Computed values

## adsorbed Al(CH₃)₃ on the Al-terminated ZrAl₃(110) slab in the D0₂₃ structure
detailed balance with unit sticking on rev-vdW-DF2 results
remark: this method missed its lab check on binding energies; some starts fell apart, so it may be short-lived
lg(k_des/s⁻¹) at T = 200 °C: 5.9
lg(k_des/s⁻¹) at T = 300 °C: 8.0
lg(k_des/s⁻¹) at T = 400 °C: 9.4

## AlH₂I* on Al-terminated NiAl(100)
detailed balance with unit sticking on r2SCAN+rVV10//rev-vdW-DF2 results
remark: the same calculation in rev-vdW-DF2 missed its lab check on binding energies
lg(k_des/s⁻¹) at T = 200 °C: -15.6
lg(k_des/s⁻¹) at T = 300 °C: -9.9
lg(k_des/s⁻¹) at T = 400 °C: -5.9

## Al(hfac)(CH3)2 adsorbed on Al/Cu-terminated η2-CuAl(001) (axes b < c < a), hfac: hexafluoroacetylacetonate
detailed balance with unit sticking on rev-vdW-DF2 results
remark: this method missed its lab check on binding energies
lg(k_des/s⁻¹) at T = 200 °C: -9.0
lg(k_des/s⁻¹) at T = 300 °C: -3.9
lg(k_des/s⁻¹) at T = 400 °C: -0.4

## (CH₃)₂NNH₂ on Pt(111)
detailed balance with unit sticking on optB88-vdW//rev-vdW-DF2 results
remark: the same calculation in rev-vdW-DF2 missed its lab check on binding energies
lg(k_des/s⁻¹) at T = 200 °C: -0.7
lg(k_des/s⁻¹) at T = 300 °C: 2.4
lg(k_des/s⁻¹) at T = 400 °C: 4.5

## CH₃CH(CH₃)NC(CH₃)NC(CH₃)CH₃ adsorbate on Al/Cu-terminated θ-phase CuAl₂(101)
detailed balance with unit sticking on rev-vdW-DF2 results
remark: this method missed its lab check on binding energies
lg(k_des/s⁻¹) at T = 200 °C: -3.1
lg(k_des/s⁻¹) at T = 300 °C: 1.0
lg(k_des/s⁻¹) at T = 400 °C: 3.8

## NiCp2 adsorbed on Al-terminated Ni2Al3(10-11)
detailed balance with unit sticking on rev-vdW-DF2 results
remark: this method missed its lab check on binding energies
lg(k_des/s⁻¹) at T = 200 °C: -1.6
lg(k_des/s⁻¹) at T = 300 °C: 1.8
lg(k_des/s⁻¹) at T = 400 °C: 4.2

## Ir(MeCp)(chd) adsorbed on Ir(100), chd: 1,3-cyclohexadiene
detailed balance with unit sticking on r2SCAN+rVV10//rev-vdW-DF2 results
remark: the same calculation in rev-vdW-DF2 missed its lab check on binding energies; an adsorbate's ring lies on the surface, and has nearly left its metal
lg(k_des/s⁻¹) at T = 200 °C: -35.6
lg(k_des/s⁻¹) at T = 300 °C: -26.0
lg(k_des/s⁻¹) at T = 400 °C: -19.2